At the MEAM (force field) level, Co₂Mn (001) [No. 63] (thickness t = 5.8 Å) shows a surface energy of 1.7 J/m2.
According to rev-vdW-DF2, Ga8SeS7 [Cm] has a hole mass (harmonic mean over directions) of 0.371 m_e and an energy of mixing from GaSe and GaS in the P63/mmc structure of 3.663 meV/atom.